{"compound": "monoclinic hafnia", "system": "lithium at an interstitial site (Liᵢ), charge state +1", "method": "r²SCAN", "d(Li–Hf) for the 2nd closest Hf atom [Å]": 2.58, "Li–Hf stretching force constant for the 2nd nearest Hf atom [eV/Å²]": 4.4}